## otherwise H-covered Si(110), band of the Si-H stretch of SiH bonded to three Si (one mode per cell) at the reacting site after the step NH3(g) → NH2* + H* (at two bonded surface atoms (bare Si and bare Si)), 1.3 nm² cell
rev-vdW-DF2 results
remark: the product may have lower forms
bond length averaged over the stretching bonds: 1.508 angstrom

## α-cristobalite SiO2(101) with 4.9 single silanols per nm², band of the antisymmetric Ga-C stretch of CH3 bonded to Ga (one mode per cell) at the reacting site after the step O-H* + GaMe3 → O-GaMe2* + CH4, 1.6 nm² cell
r²SCAN+rVV10 results
remark: the product may have lower forms
bond length averaged over the stretching bonds: 1.947 angstrom
Cartesian spring constant between the bonded atoms along the internuclear axis: 12.8 eV/Å²